First-principles data

## Bi2PdSn6 (P-62m)
r2SCAN+rVV10 results
quadrupole coupling size (Bi): 279 MHz
highest NQR line (Bi): 46.5 MHz

## Hf3ZnAl2 (P4/mmm)
r2SCAN results
quadrupole coupling size (Al): 9.03 MHz
highest NQR line (Al): 2.71 MHz

## RhV3Zr2 (R-3m)
r2SCAN results
quadrupole coupling size (V): 1.39 MHz
highest NQR line (V): 0.287 MHz
field gradient Vzz (Rh): 0.65 ×10²¹ V/m²
field gradient's asymmetry (Rh): 0.00

## Ge3MnPd4Sr2 (P-4m2)
r2SCAN results
quadrupole coupling size (Mn): 25.5 MHz
highest NQR line (Mn): 7.66 MHz

## C28H26N2O4Ti (C2)
r2SCAN+rVV10 results
quadrupole coupling size (Ti): 15.5 MHz
highest NQR line (Ti): 3.06 MHz

## CoNiO9P2Zn (Pnma)
r2SCAN+U results
quadrupole coupling size (Ni): 14.6 MHz
highest NQR line (Ni): 7.94 MHz
field gradient Vzz (Co): 14.8 ×10²¹ V/m²
field gradient's asymmetry (Co): 0.07
quadrupole coupling size (Co): 150 MHz
highest NQR line (Co): 32.2 MHz

## BBa2PPd6 (R-3m)
r2SCAN results
quadrupole coupling size (B): 0.578 MHz
highest NQR line (B): 0.289 MHz
field gradient Vzz (P): -0.76 ×10²¹ V/m²
field gradient's asymmetry (P): 0.00

## AsLaSe (Cmce)
r2SCAN+rVV10 results
quadrupole coupling size (As): 261 MHz
highest NQR line (As): 131 MHz
field gradient Vzz (Se): -2.90 ×10²¹ V/m²
field gradient's asymmetry (Se): 0.38